According to GGA-PBEsol, Ti2ZrNi [No. 123] has a bulk resistivity × MFP, directional mean of 11.11 10⁻¹⁶ Ω m², a bulk resistivity × MFP, basal plane of 10.90 10⁻¹⁶ Ω m², a (ρλ)_c of 11.55 10⁻¹⁶ Ω m², a Poisson's ratio νH in the Hill approximation of 0.311, a longitudinal sound velocity vl (polycrystalline) of 5.686 km/s and a transverse elastic wave velocity in the polycrystal of 2.978 km/s.
According to GGA-PBEsol, W2IrCo [No. 123] has a bulk resistivity × MFP, directional mean of 8.357 10⁻¹⁶ Ω m², a bulk resistivity × MFP, basal plane of 7.300 10⁻¹⁶ Ω m², a (ρλ)_c of 11.77 10⁻¹⁶ Ω m², a Poisson's ratio νH in the Hill approximation of 0.279, a longitudinal sound velocity vl (polycrystalline) of 5.482 km/s and a transverse elastic wave velocity in the polycrystal of 3.035 km/s.
According to GGA-PBEsol, CaZnGa2 [No. 166] has a bulk resistivity × MFP, directional mean of 14.14 10⁻¹⁶ Ω m², a bulk resistivity × MFP, basal plane of 12.99 10⁻¹⁶ Ω m², a (ρλ)_c of 17.19 10⁻¹⁶ Ω m², a Poisson's ratio νH in the Hill approximation of 0.247, a longitudinal sound velocity vl (polycrystalline) of 4.364 km/s and a transverse elastic wave velocity in the polycrystal of 2.530 km/s.
According to GGA-PBEsol, WPt2Ni [No. 119] (on the lattice of TaPt2Ni) has a bulk resistivity × MFP, directional mean of 10.45 10⁻¹⁶ Ω m², a bulk resistivity × MFP, basal plane of 8.132 10⁻¹⁶ Ω m² and a (ρλ)_c of 24.30 10⁻¹⁶ Ω m².
At the GGA-PBEsol level, MgTa2C [No. 160] shows a bulk resistivity × MFP, directional mean of 38.87 10⁻¹⁶ Ω m², a bulk resistivity × MFP, basal plane of 44.76 10⁻¹⁶ Ω m², a (ρλ)_c of 30.78 10⁻¹⁶ Ω m², a Poisson's ratio νH in the Hill approximation of 0.260, a longitudinal sound velocity vl (polycrystalline) of 4.965 km/s and a transverse elastic wave velocity in the polycrystal of 2.828 km/s.
According to GGA-PBEsol, SrPd2Ga [No. 166] has a bulk resistivity × MFP, directional mean of 11.24 10⁻¹⁶ Ω m², a bulk resistivity × MFP, basal plane of 8.650 10⁻¹⁶ Ω m², a (ρλ)_c of 28.11 10⁻¹⁶ Ω m², a Poisson's ratio νH in the Hill approximation of 0.318, a longitudinal sound velocity vl (polycrystalline) of 3.695 km/s and a transverse elastic wave velocity in the polycrystal of 1.909 km/s.
According to GGA-PBEsol, ZrTiGe [No. 129] has a bulk resistivity × MFP, directional mean of 12.45 10⁻¹⁶ Ω m², a bulk resistivity × MFP, basal plane of 9.627 10⁻¹⁶ Ω m², a (ρλ)_c of 30.07 10⁻¹⁶ Ω m², an energy relative to the P-62m phase of 9.44 meV per atom, a Poisson's ratio νH in the Hill approximation of 0.283 and a longitudinal sound velocity vl (polycrystalline) of 5.910 km/s.
According to GGA-PBEsol, ZrRhAl2 [No. 123] has a bulk resistivity × MFP, directional mean of 11.76 10⁻¹⁶ Ω m², a bulk resistivity × MFP, basal plane of 9.649 10⁻¹⁶ Ω m², a (ρλ)_c of 20.86 10⁻¹⁶ Ω m², a Poisson's ratio νH in the Hill approximation of 0.310, a longitudinal sound velocity vl (polycrystalline) of 6.010 km/s and a transverse elastic wave velocity in the polycrystal of 3.155 km/s.